Calculated properties

At the r²SCAN on r²SCAN+rVV10 geometries level, a surface Al atom (bonded to 3 O, and to Cl of the adsorbate; 0.4 Å above the adsorbate-free surface's top heavy atom; one of 3 alike) beside intact adsorbed ZrCl4 on pristine (0001) facet of α-phase Al₂O₃ (at a coverage of 0.73/nm²) shows a ground-state partial charge on Al from Bader analysis of 2.46 e and a Q_Bader of Al (final state, incl. core-hole charge) of 2.87 e.